Computed values

According to r²SCAN+rVV10//rev-vdW-DF2, the reaction CHCCHCCCH* + O* → CHCCCHCC* + OH* on the Ru(10-11) surface (remark: not checked against measurements) has a ΔrE for separately adsorbed species of 0.46 eV.
According to ωB97M-V//PBE0-D3(BJ), the gas-phase reaction SiH3(NMe2) + HF → SiH2F(NMe2) + H2 has a reaction enthalpy at 298 K of -144.5 kJ/mol, a Gibbs energy change on reaction at 298 K and 1 bar of -136 kJ/mol, a Gibbs energy change on reaction at 500 K and 1 bar of -130 kJ/mol and a Gibbs energy change on reaction at 700 K and 1 bar of -125 kJ/mol.
According to DFT-r2SCAN, Zr at the Σ13 (320)[001] symmetric tilt grain boundary in fcc Cu (substituting for Cu 1.7 Å from the boundary plane, one solute atom per 0.69 nm²) (remark: this method missed its lab check) has a segregation energy ΔE_seg from a bulk Cu substitutional site (negative if bound) of -0.83 eV.
According to r²SCAN-D4/SMD//B3LYP-D4, the aqueous cleavage of the Si-O bond of SiF3-OSiH3 (a cluster model of SiO2) by HF with acetic acid (3 further explicit waters, etchant at 1 mol/L, its parts already together, associative path) (remark: this method missed its lab check) has an activation free energy at 25 °C (largest rise from the reactants or any earlier minimum) of 23.7 kJ/mol and a decadic logarithm of the Eyring–Polanyi rate per bond in s⁻¹ at 25 °C with the pre-formed etchant complex at 1 mol dm⁻³ of 8.6.
According to ωB97X-D3(BJ), the transition state of the gas-phase ligand exchange Cu(iPr-amd) + BH3 → CuH + BH2N(C(CH3)(NCH(CH3)2))(CH(CH3)2) (singlet path, step 2 of 2; iPr-amd: N,N'-diisopropylacetamidinate) has a magnitude of ν_imag of 360 1/cm, a Cu–B distance for the extra bond between the two reactants of 2.15 Å, a Mayer bond order of the additional Cu–B bond between the two reactants of 0.46 and a Hirshfeld fragment charge (first reactant) of 0.35 e.
At the LC-ωPBE-D3(BJ)/SMD//B3LYP-D4 with no outer waters level, the substitution step from [MoO2F3(H2O)]⁻ to [MoOF4(OH)]⁻ in water (HF consumed, H2O released) (remark: not checked against measurements, and ωB97M-V/SMD's mean absolute error on binding constants is 8.1 log units) shows a decimal logarithm of the equilibrium constant K at 25 °C of -3.4.
According to RPBE//r²SCAN+rVV10, the reaction O(surface) + H2S(g) → S(surface) + H2O(g) on initially bare monoclinic HfO2(-111), after replacing 3.1 O per nm² by S (1.31 nm² cell) (remark: not checked against measurements) has a coverage-averaged reaction energy, 0 → this coverage of 0.03 eV and an interval-averaged reaction energy (coverage from 1.5/nm² to the current coverage) of 0.25 eV.
At the ωB97M-V/SMD//B3LYP-D4 level, the aqueous cleavage of the Si-B bond of Si(OH)3-BH3⁻ (a cluster model of boron-doped silicon) by HF2⁻ (with 3 extra water molecules treated explicitly, 1 mol L⁻¹ etchant, direct pathway involving no adduct) (remark: this method missed its lab check; continuum solvation is poor at so high a charge) shows an activation free energy at 25 °C (largest rise from the reactants or any earlier minimum) of 106.3 kJ/mol, a log10 of the Eyring rate constant per bond (s⁻¹) at 25 °C and 1 M etchant of -5.8 and a log_10 of the second-order transition-state theory rate constant per bond in M⁻¹ s⁻¹ (25 °C, dilute limit) of -5.8.
At the harmonic transition-state theory on rev-vdW-DF2 level, the IrSi(011) surface reaction cyclo[CH(SiI)CHCHCHCH]* → cyclo[CH(Si)CHCHCHCH]* + I* (silicon termination, unit cell with b < a < c) (remark: this method missed its lab check on barriers) shows a log₁₀ of the forward rate constant kf (s⁻¹) at 200 °C of 6.5, a log₁₀ of the forward rate constant kf (s⁻¹) at 300 °C of 7.7, a log₁₀ of the forward rate constant kf (s⁻¹) at 400 °C of 8.5 and a log10 of the reverse rate coefficient in s⁻¹ per surface site at 300 °C, for unit coverages of the reacting species of 8.9.
At the DFT-r2SCAN level, O bound to the Mo vacancy in Mo3Si in Pm-3n, No. 223 (remark: not checked against measurements) shows a log10 of the vacancy concentration per host atom required to trap 50% of the O at 100 °C of -29.7, a log10 of the vacancy concentration per host atom required to trap 50% of the O at 400 °C of -16.8 and a log10 of the vacancy concentration per host atom required to trap 50% of the O at 800 °C of -10.8.
At the DFT (LDA) level, antipolar orthorhombic (Pbca) ZrO2 with Sr on 6.25% of the cation sites and compensating vacancies on 3.12% of the O sites, with the dopants filling adjacent cation planes in turn, normal to the polar phase's c axis (variable-cell relaxation to zero stress, Zr30Sr2O62 supercell) (remark: not checked against measurements) shows a calculated VBM–CBM gap (counting any defect levels) of 3.62 eV.
According to transition-state theory on r²SCAN+rVV10, the reaction In(CH3)3(g) + H* → In(CH3)2* + CH4(g) (exchange with a surface group; the molecule's C atom bonds to the surface group's H atom, and the rest of the molecule stays on the surface) at a surface N adatom on GaN(0001)-2×2, N adatom structure, H-covered (lateral cell area of 1.05 nm²) (remark: not checked against measurements) has a log₁₀ of the rate of crossing the barrier from the gas, per free site, in s⁻¹, at p = 1 Torr and T = 700 °C of -1.2, a log₁₀ of the rate of crossing the barrier from the gas, per free site, in s⁻¹, at p = 1 Torr and T = 900 °C of -0.8, a log₁₀ of the rate of crossing the barrier from the gas, per free site, in s⁻¹, at p = 1 Torr and T = 1100 °C of -0.5, a log10 of the rate coefficient in s⁻¹ for crossing the barrier out of the adsorbed state at 700 °C of 5.7, a log10 of the rate coefficient in s⁻¹ for crossing the barrier out of the adsorbed state at 900 °C of 6.8 and a log10 of the rate coefficient in s⁻¹ for crossing the barrier out of the adsorbed state at 1100 °C of 7.6.
At the BEEF-vdW on rescaled rev-vdW-DF2 geometries level, F in place of one Si atom 0.5 Å below the Si-terminated tetragonal MoSi2(112) surface (F relaxes off the site) (remark: the same calculation in rev-vdW-DF2 missed its lab check on pure metals; metastable, as a structure with a displaced host atom lies lower) shows a formation energy of substitutional F on the Si site relative to HF(g) − 1/2 H2(g) and Si(s) of -0.15 eV and a segregation energy E_seg with respect to the same type of site at a depth of 4.4 Å (negative if this site is favoured) of -3.70 eV.
At the scalar-relativistic r²SCAN level, a two-atom system of uncharged V and Ag in free space (lowest-energy state found, separate α and β spatial orbitals) shows an expectation value of the S² operator with the atoms 0.6 Å apart of 2.01, an expectation value of the S² operator with the atoms 0.7 Å apart of 6.02, an expectation value of the S² operator with the atoms 0.8 Å apart of 6.03, an expectation value of the S² operator with the atoms 0.9 Å apart of 6.04, an expectation value of the S² operator with the atoms 1 Å apart of 6.05 and an expectation value of the S² operator with the atoms 1.1 Å apart of 6.06.
At the transition-state theory on optB88-vdW//r²SCAN+rVV10 level, the reaction [C5H7O2]* + Hf(OiPr)4 → OiPr* + [C5H7O2]Hf(OiPr)3 (Hf(OiPr)4 = tetraisopropoxohafnium) at a full inhibitor layer of acetylacetone (enol) (bound by Hacac + NH2* → C5H7O2* + NH3; 3.4 per nm²), less one molecule per cell, on a-Si3N4 with 4.3 NH2/nm² and 4.3 NH/nm² (10 Pa gas pressure, 1.16 nm² cell) (remark: not checked against measurements; crowded by its periodic images; its edge-sharing tetrahedra may be unusually reactive; one patch of a glass that a learned potential made; the slab has a lower form; with estimated vibrations) shows a decadic logarithm of the rate coefficient in s⁻¹ for reaction out of the adsorbed state at 250 °C of -14.8.
According to DFT-r2SCAN, interstitial H in amorphous In-Sn oxide (In:Sn = 9:1) (charge -1, as a hydroxyl whose O is bonded to In at 2.13 Å, In at 2.20 Å, In at 2.31 Å, with the next O 2.08 Å from H) (remark: a learned potential made the glass; this method's wavenumbers just missed their lab check) has a harmonic O-H stretching frequency of 3719 1/cm, an interatomic distance of the O–H bond of 0.964 Å and a net Bader charge of H of 0.56 e.